r2SCAN gives Ge4Pd4Yb3 (Immm) a d_NN(Pd–Ge) of 2.56 Å and a d_NN(Yb–Ge) of 2.98 Å.
r2SCAN predicts that RbAcRhO3 (C2/m) has a d_NN(Rh–O) of 1.97 Å, a d_NN(Ac–O) of 2.50 Å and a d_NN(Rb–O) of 2.92 Å.
r2SCAN predicts that BaCrH6Rb (F-43m) has a d_NN(Cr–H) of 1.74 Å, a d_NN(Ba–H) of 2.91 Å and a d_NN(Rb–H) of 2.91 Å.
r2SCAN gives AlIr2Mg3Y3 (P-62m) a d_NN(Mg–Al) of 2.78 Å, a d_NN(Mg–Ir) of 2.78 Å and a d_NN(Y–Ir) of 3.01 Å.